Computed values

crystal	space group	case	theory	isotropic Eliashberg T_c [K]
LiSc2O3	I4/mmm	spin-orbit: if heavy	isotropic Eliashberg theory in r2SCAN	1.6